Calculated properties

CuOSc3(110) surface in #63, 6.3 Å slab by HSE06 => WF 2.96 eV